Relaxed structures from a DFT study of the reaction N-H* + In(NMe2)3 → N-In(NMe2)2* + HNMe2 (first ligand exchange) on β-Si3N4(0001) with 6.0 NH2 and 6.0 NH per nm²

They can include metastable forms, forms that only their symmetry keeps from distorting, and reference structures, such as a clean host or a free molecule. Many lattices were held, and may come from another functional. Learned potentials proposed many of the starting structures, and made any amorphous part.

A slab (4 C, 56 H, 1 In, 71 N and 45 Si atoms), relaxed in r2SCAN+rVV10 with the first 60 atoms held:
177
Lattice="13.1581 0 0 -6.5791 11.3953 0 0 0 27.5" pbc="T T F"
H 10.907 0.976 6
H 6.859 1.361 6
H 1.971 1.461 6
H 4.328 4.775 6
H 0.28 5.159 6
H 8.55 5.26 6
H -2.251 8.573 6
H 6.859 8.958 6
H 1.971 9.058 6
H 4.546 1.866 6.36
H -0.657 2.727 6.36
H 9.268 3.005 6.359
H -2.033 5.664 6.36
H 5.922 6.525 6.36
H 2.69 6.803 6.359
H 4.546 9.463 6.36
H -0.657 10.323 6.36
H -3.89 10.602 6.359
N 8.772 0 7.197
Si 10.487 0.212 7.197
Si 7.731 1.378 7.197
Si 1.52 2.207 7.197
N -0.203 2.392 7.197
N 4.609 2.426 7.197
N 8.752 2.779 7.197
N 2.193 3.798 7.197
Si 3.908 4.011 7.197
Si 1.152 5.177 7.197
Si 8.099 6.006 7.197
N -1.97 6.225 7.197
N 6.376 6.19 7.197
N 2.173 6.577 7.197
N -4.386 7.597 7.197
Si -2.672 7.809 7.197
Si 7.731 8.975 7.197
Si 1.52 9.804 7.197
N -0.203 9.989 7.197
N 4.609 10.023 7.197
N -4.406 10.375 7.197
N 4.386 0 8.649
N 10.985 1.02 8.649
N 1.97 1.372 8.649
N 6.782 1.406 8.649
Si 5.059 1.591 8.649
Si -1.152 2.42 8.649
Si 9.251 3.586 8.649
N -2.193 3.798 8.649
N 4.406 4.818 8.649
N 0.203 5.205 8.649
N 8.549 5.171 8.649
Si -1.52 5.39 8.649
Si 5.427 6.218 8.649
Si 2.672 7.384 8.649
N 4.386 7.597 8.649
N -2.173 8.617 8.649
N 1.97 8.969 8.649
N 6.782 9.003 8.649
Si 5.059 9.188 8.649
Si -1.152 10.017 8.649
Si -3.908 11.183 8.649
N 8.776 0 10.119
Si 10.498 0.199 10.109
Si 7.743 1.385 10.086
Si 1.503 2.209 10.102
N -0.221 2.39 10.099
N 4.615 2.413 10.096
N 8.756 2.793 10.091
N 2.194 3.797 10.13
Si 3.914 4 10.104
Si 1.161 5.187 10.101
Si 8.085 6.01 10.101
N -1.958 6.212 10.097
N 6.36 6.188 10.096
N 2.186 6.585 10.093
N -4.386 7.598 10.125
Si -2.667 7.796 10.1
Si 7.736 8.986 10.101
Si 1.513 9.803 10.1
N -0.216 9.995 10.097
N 4.621 10.008 10.098
N -4.403 10.389 10.093
N 6.786 1.402 11.534
Si 9.246 3.613 11.544
N 1.966 8.969 11.543
Si -1.17 10.01 11.547
N 4.376 0.001 11.642
N 10.987 0.998 11.564
N 1.953 1.379 11.556
Si 5.067 1.584 11.555
Si -1.166 2.398 11.566
N 4.419 4.791 11.562
N 0.221 5.208 11.556
N 8.541 5.186 11.553
Si -1.497 5.381 11.556
Si 5.422 6.201 11.563
Si 2.674 7.394 11.554
N -2.178 8.606 11.554
N 6.798 9.014 11.556
Si 5.077 9.185 11.565
Si -3.92 11.2 11.552
N 10.965 3.796 11.654
N 4.393 7.593 11.654
Si 7.756 1.343 12.944
N 8.721 2.744 12.919
N 6.43 6.201 12.944
N -1.997 6.255 12.939
N 2.18 6.511 12.931
N -0.157 10.012 12.919
N -4.411 10.325 12.936
Si 1.534 2.2 13.025
N -0.161 2.397 12.951
N 4.603 2.441 12.962
Si 3.914 4.013 13.029
Si 1.155 5.147 13.017
Si 8.126 6 13.031
Si -2.683 7.816 13.009
Si 7.721 8.958 13.02
Si 1.537 9.776 13.017
N 4.588 10.054 12.953
Si 10.496 0.229 13.056
N 2.192 11.371 13.113
N 2.207 3.784 13.18
N -4.383 7.603 13.168
H 4.167 1.815 13.64
H 9.479 2.732 13.602
H -2.439 5.624 13.612
H 2.932 6.481 13.622
H 6.086 6.87 13.634
H 4.176 9.428 13.647
H -3.687 10.355 13.648
H -0.51 3.052 13.652
H -0.697 10.069 13.774
N 2.106 1.368 14.434
N 4.348 4.913 14.438
N 0.155 5.068 14.426
N 8.73 5.243 14.446
N 6.734 8.885 14.432
N 2.053 8.976 14.433
N 10.729 1.066 14.518
N -2.195 8.668 14.455
H 1.714 0.45 14.599
N 7.027 1.41 14.565
H 5.326 5.122 14.586
H -0.534 5.798 14.55
H 1.789 8.008 14.551
H 6.067 9.628 14.59
H 6.501 2.267 14.727
H 6.413 0.627 14.772
H 11.643 1.395 14.794
H 8.53 4.315 14.808
H -1.255 8.469 14.781
H 8.874 5.883 15.216
H -2.838 8.514 15.223
H 2.048 1.932 15.275
H 3.9 4.608 15.292
H 0.654 4.879 15.285
H 7.205 8.611 15.283
H 1.957 9.534 15.294
In 9.053 1.143 15.782
H 10.934 3.526 16.249
N 8.914 3.069 16.588
H 3.947 10.087 16.821
N 1.965 10.78 16.802
C 10.143 3.722 16.982
H 10.01 4.818 17.025
H -0.041 11.321 17.138
H 6.921 2.848 17.212
C 7.844 3.356 17.516
H 7.626 4.439 17.543
C 3.061 10.097 17.465
C 0.782 10.796 17.637
H 2.795 9.046 17.672
H 0.437 9.768 17.843
H 10.511 3.417 17.98
H 3.345 10.548 18.434
H 8.059 3.053 18.559
H 0.934 11.28 18.619
